Formula & System & Functional & Remark & Result \\
\hline
gaseous HfH(NMe2)3 & name: tris(dimethylamido)hydridohafnium & PBE0-D3(BJ)//ωB97X-D3(BJ) & not checked against measurements & vertical ionization energy 7.62 eV; AIE 7.12 eV \\
gaseous RuCl4 & name: ruthenium tetrachloride & CCSD(T)//ωB97X-D3(BJ) & not checked against measurements; a ground state's spin is unsure & vertical ionization energy 9.60 eV; AIE 9.61 eV; adiabatic electron affinity (EA_a) 4.25 eV \\
gaseous Nb(OH)2 & name: dihydroxoniobium & ωB97M-V//ωB97X-D3(BJ) & not checked against measurements & vertical ionization energy 6.97 eV; AIE 6.91 eV; vertical first electron affinity 0.45 eV; adiabatic electron affinity (EA_a) 0.51 eV; anion VDE 0.48 eV \\
gaseous i-C3F7 & name: heptafluoroisopropyl radical & r2SCAN-D4//ωB97X-D3(BJ) & not checked against measurements & vertical ionization energy 10.75 eV; vertical first electron affinity 1.29 eV; anion VDE 3.06 eV \\
gaseous Ru(MeCp)(NH2) & name: amido(methylcyclopentadienyl)ruthenium & PBE0-D3(BJ)//ωB97X-D3(BJ) & not checked against measurements & vertical ionization energy 6.89 eV; AIE 6.73 eV; adiabatic electron affinity (EA_a) 0.20 eV; anion VDE 0.36 eV \\
gaseous AlMe(AsH3) & name: (arsine)(methyl)aluminium & r2SCAN-D4//ωB97X-D3(BJ) & not checked against measurements & vertical ionization energy 6.95 eV; AIE 6.48 eV \\
gaseous MnH(CO)5 & name: pentacarbonylhydridomanganese & r2SCAN-D4//ωB97X-D3(BJ) & not checked against measurements; the double hybrid and the other functionals disagree & vertical ionization energy 9.12 eV; AIE 8.87 eV \\
gaseous HfCl4(AsH3) & name: (arsine)tetrachlorohafnium & ωB97M-V//ωB97X-D3(BJ) & not checked against measurements & vertical ionization energy 10.45 eV; AIE 9.55 eV; vertical first electron affinity 0.68 eV; adiabatic electron affinity (EA_a) 1.09 eV; anion VDE 1.84 eV \\
gaseous TeO2F & name: fluorodioxotellurium & PBE0-D3(BJ)//ωB97X-D3(BJ) & not checked against measurements & vertical ionization energy 11.04 eV; adiabatic ionization potential with rearrangement of the cation 9.98 eV; vertical first electron affinity 3.83 eV; anion VDE 4.30 eV \\
gaseous ZrCpF2 & name: (cyclopentadienyl)difluorozirconium & ωB97M-V//ωB97X-D3(BJ) & not checked against measurements & vertical ionization energy 6.84 eV; AIE 6.76 eV; vertical first electron affinity 0.32 eV; adiabatic electron affinity (EA_a) 0.43 eV; anion VDE 0.49 eV \\
gaseous c-C3H6 & name: cyclopropane & r2SCAN-D4//ωB97X-D3(BJ) & this method's mean absolute error is over its lab check's limit & vertical ionization energy 10.67 eV \\
gaseous HOCH2CH2OH & name: ethylene glycol & PBE0-D3(BJ)//ωB97X-D3(BJ) & - & vertical ionization energy 10.27 eV; AIE 9.36 eV \\
gaseous SbHMe2 & name: hydridodimethylantimony & CCSD(T)//ωB97X-D3(BJ) & not checked against measurements & vertical ionization energy 8.74 eV; AIE 8.24 eV \\
gaseous OsOF2 & name: difluorooxoosmium & B2GP-PLYP-D3(BJ)//ωB97X-D3(BJ) & not checked against measurements & vertical ionization energy 10.09 eV; AIE 9.91 eV; vertical first electron affinity 1.52 eV; adiabatic electron affinity (EA_a) 2.21 eV; anion VDE 2.91 eV \\
gaseous WCpH & name: (cyclopentadienyl)hydridotungsten & B2GP-PLYP-D3(BJ)//ωB97X-D3(BJ) & not checked against measurements & vertical ionization energy 6.53 eV; AIE 6.35 eV; adiabatic electron affinity (EA_a) 0.91 eV; anion VDE 0.89 eV \\
gaseous RuBr(CO)3 & name: bromotricarbonylruthenium & B2GP-PLYP-D3(BJ)//ωB97X-D3(BJ) & not checked against measurements & vertical ionization energy 9.08 eV; AIE 7.95 eV; vertical first electron affinity 2.93 eV; adiabatic electron affinity (EA_a) 3.26 eV; anion VDE 3.98 eV \\
gaseous CF3CHO & name: trifluoroacetaldehyde & r2SCAN-D4//ωB97X-D3(BJ) & this method's mean absolute error is over its lab check's limit & vertical ionization energy 11.16 eV; adiabatic electron affinity (EA_a) 0.69 eV \\
gaseous Mn2(CO)10 & name: dimanganese decacarbonyl & r2SCAN-D4//ωB97X-D3(BJ) & not checked against measurements; the double hybrid and the other functionals disagree & vertical ionization energy 8.45 eV; adiabatic ionization potential with rearrangement of the cation 8.16 eV; vertical first electron affinity 1.01 eV; adiabatic electron affinity (EA_a) 2.14 eV; anion VDE 2.47 eV \\
gaseous OsCp2 & name: bis(cyclopentadienyl)osmium & B2GP-PLYP-D3(BJ)//ωB97X-D3(BJ) & - & vertical ionization energy 7.13 eV \\
gaseous SeHBr & name: bromohydridoselenium & CCSD(T)//ωB97X-D3(BJ) & not checked against measurements & vertical ionization energy 9.33 eV; AIE 9.29 eV; vertical first electron affinity 0.57 eV; adiabatic electron affinity (EA_a) 1.79 eV; anion VDE 2.77 eV \\
gaseous Se(SiMe3)2 & name: bis(trimethylsilyl)selenium & CCSD(T)//ωB97X-D3(BJ) & not checked against measurements & vertical ionization energy 8.37 eV; AIE 7.97 eV \\
gaseous WCl3Br2 & name: dibromotrichlorotungsten & ωB97M-V//ωB97X-D3(BJ) & not checked against measurements; far from the other functionals & vertical ionization energy 8.80 eV; AIE 8.67 eV; anion VDE 3.87 eV \\
gaseous Ir(PF3)3 & name: tris(trifluorophosphine)iridium & r2SCAN-D4//ωB97X-D3(BJ) & not checked against measurements & vertical ionization energy 8.13 eV; AIE 7.50 eV; vertical first electron affinity 2.13 eV; adiabatic electron affinity (EA_a) 3.23 eV; anion VDE 4.13 eV \\
gaseous Rh(NH2)(OAc)2 & name: bis(acetato)(amido)rhodium & ωB97M-V//ωB97X-D3(BJ) & not checked against measurements; far from the other functionals & vertical ionization energy 8.58 eV \\
gaseous PCl4 & name: phosphorus tetrachloride & CCSD(T)//ωB97X-D3(BJ) & not checked against measurements & vertical ionization energy 8.72 eV; AIE 6.82 eV; vertical first electron affinity 2.44 eV; adiabatic electron affinity (EA_a) 3.71 eV; anion VDE 4.57 eV \\
gaseous Sn(tBu)(NMe2)2 & name: (tert-butyl)bis(dimethylamido)tin & PBE0-D3(BJ)//ωB97X-D3(BJ) & not checked against measurements & vertical ionization energy 6.36 eV; AIE 5.93 eV; vertical first electron affinity 1.23 eV; adiabatic electron affinity (EA_a) 1.88 eV; anion VDE 2.16 eV \\
gaseous SiF3(OAc) & name: (acetato)trifluorosilane & PBE0-D3(BJ)//ωB97X-D3(BJ) & not checked against measurements & vertical ionization energy 11.20 eV; AIE 10.54 eV; adiabatic electron affinity (EA_a) 0.44 eV; anion VDE 2.44 eV \\
gaseous Mn(CO)2 & name: dicarbonylmanganese & B2GP-PLYP-D3(BJ)//ωB97X-D3(BJ) & not checked against measurements; spin-contaminated & vertical ionization energy 6.86 eV; vertical first electron affinity 0.08 eV \\
gaseous PtCl2 & name: platinum dichloride & B2GP-PLYP-D3(BJ)//ωB97X-D3(BJ) & not checked against measurements & vertical ionization energy 10.43 eV; AIE 10.41 eV; vertical first electron affinity 3.46 eV; adiabatic electron affinity (EA_a) 3.58 eV; anion VDE 3.77 eV \\
gaseous V(NH2) & name: amidovanadium & PBE0-D3(BJ)//ωB97X-D3(BJ) & not checked against measurements & vertical ionization energy 6.65 eV; AIE 6.63 eV; vertical first electron affinity 0.42 eV; adiabatic electron affinity (EA_a) 0.44 eV; anion VDE 0.46 eV \\
gaseous disilazane & - & B2GP-PLYP-D3(BJ)//ωB97X-D3(BJ) & - & vertical ionization energy 9.78 eV; AIE 9.23 eV \\
gaseous PdF3 & name: palladium trifluoride & r2SCAN-D4//ωB97X-D3(BJ) & not checked against measurements; the double hybrid and the other functionals disagree & vertical ionization energy 11.85 eV \\